First-principles data

When a substrate-free HfO2 film with a thickness of 16 cation layers, cut parallel to the (101) plane of the polar Pca21 crystal (polar axis c, bare, faces named by its polarization as cut) is calculated with PBEsol on r²SCAN+rVV10 geometries (remark: not checked against measurements), the energy of the crystal that it was cut from relative to the bulk monoclinic (P21/c) phase is 60.0 meV per cation.
When a substrate-free ZrO2 film with a thickness of 5 cation layers, cut parallel to the (111) plane of the polar Pca21 crystal (polar axis c, with 2 H2O taken up on each face per 46 Å² cell) is calculated with LDA on r²SCAN+rVV10 geometries (remark: not checked against measurements), the energy of the crystal that it was cut from relative to the bulk monoclinic (P21/c) phase is 40.1 meV per cation.